Simulation summary

Formula  Symmetry  Functional  λ at the reflectance dip [nm]  Reflectivity at the bottom of the spectral dip [%]
Ni2TiSi  P63/mmc  DFT-r2SCAN  700  44
YCu2Al2  I4/mmm  DFT-r2SCAN  400  44
BaPdAl3  I4mm  DFT-r2SCAN  400  46
HfNbMoAl  F-43m  DFT-r2SCAN  520  45
YZr2Cu6  P6/mmm  DFT-r2SCAN  740  69
YAuTe2  Amm2  r²SCAN+rVV10  420  30
ScNi4Sn6  I-42m  DFT-r2SCAN  400  50
Y4Ru2In5  P2/m  DFT-r2SCAN  410  45
BaSr2CaPt  P4/mmm  DFT-r2SCAN  430  26
tetragonal Mn3Ge  I4/mmm  DFT-r2SCAN  410  47
La2CuGa3  Fmmm  DFT-r2SCAN  670  43
Hf2MoGa5  I4/mmm  DFT-r2SCAN  410  51
CaAc2InN  P4/mmm  r²SCAN+rVV10  400  40
BaY4Ag5  P4/mmm  DFT-r2SCAN  540  34
NaTa3N5  Cmcm  DFT-r2SCAN  600  19
CoPdIn2  P4/mmm  DFT-r2SCAN  690  41
MoCrPt6  P4/mmm  DFT-r2SCAN  600  60
Sc5Cu4Ag  P4/mmm  DFT-r2SCAN  470  29
ZrAu2Al2  P4/nmm  DFT-r2SCAN  460  46
Pt3InB  R-3m  DFT-r2SCAN  590  52
Ba2PtAg3Sn4  P-4m2  DFT-r2SCAN  530  40
Zr3Rh2Pd  Cmmm  DFT-r2SCAN  470  33
ScHf5Rh6  Cmmm  DFT-r2SCAN  520  29
Ir2ZrSn  P63/mmc  DFT-r2SCAN  700  42